Formula, Symmetry, Case, Theory, Remark, Result
Ge3C, P-4m2, -, DFT-PBEsol, -, density of states within about 0.2 eV of the Fermi level 0.073 states/eV per atom
TaNbAl6, P4/mmm, -, DFT-PBEsol, -, density of states within about 0.2 eV of the Fermi level 0.542 states/eV per atom
barium monosilicide (BaSi), Cmcm, -, optB88-vdW, -, density of states within about 0.2 eV of the Fermi level 0.319 states/eV per atom
Ta2GaC MAX phase, -, +1% uniaxial deformation along [0001], DFT-PBEsol, -, density of states within about 0.2 eV of the Fermi level 0.386 states/eV per atom
CoNbSe4, P-6m2, -, DFT (LDA), -, density of states within about 0.2 eV of the Fermi level 0.760 states/eV per atom
cubic magnesium stannide, -, using the Mg2Pb cell parameters, vdW-DF2, -, density of states within about 0.2 eV of the Fermi level 0.158 states/eV per atom; mean Fermi velocity 5.845 10⁵ m/s
RuNiAg2, R3m, using the RuNiCu2 cell parameters, DFT-PBE, -, "density of states within about 0.2 eV of the Fermi level 0.819 states/eV per atom; mean Fermi velocity 3.850 10⁵ m/s; Drude plasma energy (mean over directions) 5.877 eV; Drude plasma energy (in the basal plane) 6.365 eV; Drude plasma energy (along c) 4.755 eV; resistivity times mean free path, ρλ (mean over directions) 7.582 10⁻¹⁶ Ω m²"
Pt3Cd3SnSb, Pm, +1% biaxial strain parallel to (100), DFT-PBE, doubtful, density of states within about 0.2 eV of the Fermi level 0.294 states/eV per atom
LaNiSi, I4_1md, -1% biaxial strain parallel to (001), r²SCAN+rVV10, -, density of states within about 0.2 eV of the Fermi level 0.697 states/eV per atom
Li3Ag3Sn2, Pmm2, -4.5% biaxial strain parallel to (001), DFT-r2SCAN, -, density of states within about 0.2 eV of the Fermi level 0.285 states/eV per atom
L21 Co2CrSi, -, -, WC, -, density of states within about 0.2 eV of the Fermi level 0.556 states/eV per atom; mean Fermi velocity 1.940 10⁵ m/s; spin polarisation near the Fermi level 99.04 %; largest spin moment on one atom 1.957 μB
TaSiC2, P3m1, -, DFT-PBEsol, -, density of states within about 0.2 eV of the Fermi level 0.217 states/eV per atom
InAuO, Cmme, -, DFT-PBE, -, density of states within about 0.2 eV of the Fermi level 0.058 states/eV per atom
NbMo, Cmmm, -, revPBE, -, density of states within about 0.2 eV of the Fermi level 0.645 states/eV per atom; mean Fermi velocity 7.313 10⁵ m/s
MgSnAs2, R3m, -3% uniaxial deformation along [0001], SCAN, doubtful, density of states within about 0.2 eV of the Fermi level 0.047 states/eV per atom
NbWS4, Cm, +3.6% shear strain between [001] and [010], GFN1-xTB (tight binding), -, density of states within about 0.2 eV of the Fermi level 0.718 states/eV per atom; energy relative to the unstrained cell 3.465 meV/atom; shear stress 1.893 GPa
Fe3PtNi2, C2/m, +3% biaxial strain parallel to (001), revPBE, -, density of states within about 0.2 eV of the Fermi level 0.641 states/eV per atom; spin polarisation near the Fermi level -50.95 %; largest spin moment on one atom 2.866 μB
Pt2Ge, P6_3/mmc, using the Co2Ge cell parameters, SCAN, -, density of states within about 0.2 eV of the Fermi level 0.371 states/eV per atom
WCo3PtNi3, P-4m2, -, vdW-DF-cx, -, density of states within about 0.2 eV of the Fermi level 1.086 states/eV per atom; spin polarisation near the Fermi level -41.59 %; largest spin moment on one atom 0.897 μB
Hf2ZrTi2N5, Imm2, -0.8% biaxial strain parallel to (100), DFT-r2SCAN, -, "density of states within about 0.2 eV of the Fermi level 0.375 states/eV per atom; energy relative to the unstrained cell 2.697 meV/atom; mean in-plane stress, positive in tension -4.792 GPa"
TaVN2, Imm2, -, DFT-PBEsol, doubtful, density of states within about 0.2 eV of the Fermi level 0.091 states/eV per atom
SnSi2Ge3, P3m1, +0.8% uniaxial deformation along [1-100], PBE+SOC, -, density of states within about 0.2 eV of the Fermi level 0.027 states/eV per atom
SiSn, Pm-3m, -, DFT-r2SCAN, -, density of states within about 0.2 eV of the Fermi level 0.497 states/eV per atom; mean Fermi velocity 15.28 10⁵ m/s; energy relative to the I-4m2 structure 201.6 meV/atom
TaNbFe4In2, R-3m, -, PBE+SOC, doubtful, density of states within about 0.2 eV of the Fermi level 0.200 states/eV per atom
NiTi3, R-3m, using the NiAl3 cell parameters, DFT (LDA), -, density of states within about 0.2 eV of the Fermi level 1.206 states/eV per atom; mean Fermi velocity 2.547 10⁵ m/s
Sn2Si3, Imm2, strained +1.5% in shear between [100] and [001], DFT-PBE, -, density of states within about 0.2 eV of the Fermi level 0.074 states/eV per atom; energy relative to the unstrained cell 0.831 meV/atom; shear stress 0.671 GPa
Pb3Si5, Pmm2, +0.5% uniaxial deformation along [100], DFT-PBEsol, -, "density of states within about 0.2 eV of the Fermi level 0.269 states/eV per atom; energy relative to the unstrained cell 0.067 meV/atom; uniaxial stress, positive in tension 0.226 GPa"
LiCo3C, Pm-3m, ferromagnetic, DFT-PBE, -, density of states within about 0.2 eV of the Fermi level 1.010 states/eV per atom; spin polarisation near the Fermi level -80.40 %; largest spin moment on one atom 0.735 μB
Cr3Pt, P63/mmc, -, TPSS, -, density of states within about 0.2 eV of the Fermi level 1.034 states/eV per atom
HfNbGe2Si2, C2, -, TPSS, -, density of states within about 0.2 eV of the Fermi level 0.283 states/eV per atom
A15 Mo3Pt, Pm-3n, -1% biaxial strain parallel to (111), DFT-PBE, "doubtful: the average over energy may be far from the value at the Fermi level itself, and can even change the other way", density of states within about 0.2 eV of the Fermi level 1.043 states/eV per atom
Li3In, I4/mmm, at a pressure of 6 GPa, DFT-PBEsol, -, density of states within about 0.2 eV of the Fermi level 0.351 states/eV per atom; mean Fermi velocity 9.089 10⁵ m/s